Calculations on Si–La–Mg–K–O glass (27 at.% Si, 4 at.% La, 2.9 at.% Mg, 2.2 at.% K and 64 at.% O) with r2SCAN+rVV10 (remark: a learned potential made the glass; this method failed its lab check; its conductivities tend to be low) yield an Allen–Feldman κ at 100 K of 0.402 W/(m K), an Allen–Feldman κ at 150 K of 0.547 W/(m K), an Allen–Feldman κ at 200 K of 0.648 W/(m K), an Allen–Feldman κ at 250 K of 0.720 W/(m K), an Allen–Feldman κ at 400 K of 0.850 W/(m K) and an Allen–Feldman κ at 500 K of 0.897 W/(m K).

Calculations on Zr–Ta–Ti–Al–O glass (16.5 at.% Zr, 6.3 at.% Ta, 5.6 at.% Ti, 4.6 at.% Al and 66.9 at.% O) with r2SCAN+rVV10 (remark: a learned potential made the glass; this method failed its lab check; its conductivities tend to be low) yield an Allen–Feldman κ at 100 K of 0.435 W/(m K), an Allen–Feldman κ at 150 K of 0.629 W/(m K), an Allen–Feldman κ at 200 K of 0.773 W/(m K), an Allen–Feldman κ at 250 K of 0.878 W/(m K), an Allen–Feldman κ at 400 K of 1.05 W/(m K) and an Allen–Feldman κ at 500 K of 1.10 W/(m K).

Calculations on GeSbSeS glass (atomic ratio Ge:Sb:Se:S = 31:30:34:5) with r2SCAN+rVV10 (remark: a learned potential made the glass; this method failed its lab check; its conductivities tend to be low) yield an Allen–Feldman κ at 600 K of 0.163 W/(m K).

With r2SCAN+rVV10, we obtain for Ta–La–O glass (25.4 at.% Ta, 4.5 at.% La and 70.1 at.% O) (remark: a learned potential made the glass; this method failed its lab check; its conductivities tend to be low) an Allen–Feldman κ at 600 K of 0.756 W/(m K).

With r2SCAN+rVV10, we obtain for SbSe glass (atomic ratio Sb:Se = 42:58) (remark: a learned potential made the glass; this method failed its lab check; its conductivities tend to be low) an Allen–Feldman κ at 600 K of 0.182 W/(m K).

Calculations on Al–Hf–O glass (34.4 at.% Al, 4.7 at.% Hf and 60.9 at.% O) with r2SCAN+rVV10 (remark: a learned potential made the glass; this method failed its lab check; its conductivities tend to be low) yield an Allen–Feldman κ at 600 K of 1.59 W/(m K).

Calculations on GeAsS glass (atomic ratio Ge:As:S = 35:30:35) with r2SCAN+rVV10 (remark: a learned potential made the glass; this method failed its lab check; its conductivities tend to be low) yield an Allen–Feldman κ at 600 K of 0.231 W/(m K).

Calculations on amorphous B46N46H8 at 2.975 g/cm³ with r2SCAN+rVV10 (remark: a learned potential made the glass; the glass is under strong stress; this method failed its lab check; its conductivities tend to be low) yield an Allen–Feldman κ at 100 K of 0.476 W/(m K), an Allen–Feldman κ at 150 K of 0.894 W/(m K), an Allen–Feldman κ at 200 K of 1.32 W/(m K), an Allen–Feldman κ at 250 K of 1.71 W/(m K), an Allen–Feldman κ at 400 K of 2.56 W/(m K) and an Allen–Feldman κ at 500 K of 2.90 W/(m K).

With r2SCAN+rVV10, we obtain for Hf–Y–Al–La–O glass (17.5 at.% Hf, 7.3 at.% Y, 6.2 at.% Al, 5.5 at.% La and 63.5 at.% O) (remark: a learned potential made the glass; this method failed its lab check; its conductivities tend to be low) an Allen–Feldman κ at 600 K of 0.950 W/(m K).

With r2SCAN+rVV10, we obtain for SiC8.091 glass (mass density 3.115 g cm⁻³) (remark: a learned potential made the glass; this method failed its lab check; its conductivities tend to be low) an Allen–Feldman κ at 100 K of 0.419 W/(m K), an Allen–Feldman κ at 150 K of 0.770 W/(m K), an Allen–Feldman κ at 200 K of 1.11 W/(m K), an Allen–Feldman κ at 250 K of 1.42 W/(m K), an Allen–Feldman κ at 400 K of 2.05 W/(m K) and an Allen–Feldman κ at 500 K of 2.30 W/(m K).

With r2SCAN+rVV10, we obtain for Si–K–O glass (29.4 at.% Si, 7.8 at.% K and 62.8 at.% O) (remark: a learned potential made the glass; this method failed its lab check; its conductivities tend to be low) an Allen–Feldman κ at 100 K of 0.409 W/(m K), an Allen–Feldman κ at 150 K of 0.556 W/(m K), an Allen–Feldman κ at 200 K of 0.659 W/(m K), an Allen–Feldman κ at 250 K of 0.733 W/(m K), an Allen–Feldman κ at 400 K of 0.867 W/(m K) and an Allen–Feldman κ at 500 K of 0.916 W/(m K).

Calculations on Al–Si–Zr–O glass (30.8 at.% Al, 5.4 at.% Si, 2.3 at.% Zr and 61.5 at.% O) with r2SCAN+rVV10 (remark: a learned potential made the glass; this method failed its lab check; its conductivities tend to be low) yield an Allen–Feldman κ at 100 K of 0.510 W/(m K), an Allen–Feldman κ at 150 K of 0.806 W/(m K), an Allen–Feldman κ at 200 K of 1.04 W/(m K), an Allen–Feldman κ at 250 K of 1.21 W/(m K), an Allen–Feldman κ at 400 K of 1.49 W/(m K) and an Allen–Feldman κ at 500 K of 1.59 W/(m K).

Calculations on amorphous Y45Ta24Ti22Sc9 oxide with r2SCAN+rVV10 (remark: a learned potential made the glass; this method failed its lab check; its conductivities tend to be low) yield an Allen–Feldman κ at 600 K of 1.03 W/(m K).

With r2SCAN+rVV10, we obtain for Zn–Al–O glass (30.4 at.% Zn, 15.7 at.% Al and 53.9 at.% O) (remark: a learned potential made the glass; this method failed its lab check; its conductivities tend to be low) an Allen–Feldman κ at 600 K of 0.895 W/(m K).

With r2SCAN+rVV10, we obtain for amorphous Sn56In39Si5 oxide (remark: a learned potential made the glass; this method failed its lab check; its conductivities tend to be low) an Allen–Feldman κ at 100 K of 0.423 W/(m K), an Allen–Feldman κ at 150 K of 0.558 W/(m K), an Allen–Feldman κ at 200 K of 0.651 W/(m K), an Allen–Feldman κ at 250 K of 0.716 W/(m K), an Allen–Feldman κ at 400 K of 0.818 W/(m K) and an Allen–Feldman κ at 500 K of 0.849 W/(m K).

With r2SCAN+rVV10, we obtain for Si–Zr–O–N glass (31.9 at.% Si, 3.5 at.% Zr, 51.6 at.% O and 12.9 at.% N) (remark: a learned potential made the glass; this method failed its lab check; its conductivities tend to be low) an Allen–Feldman κ at 100 K of 0.416 W/(m K), an Allen–Feldman κ at 150 K of 0.592 W/(m K), an Allen–Feldman κ at 200 K of 0.717 W/(m K), an Allen–Feldman κ at 250 K of 0.809 W/(m K), an Allen–Feldman κ at 400 K of 0.978 W/(m K) and an Allen–Feldman κ at 500 K of 1.04 W/(m K).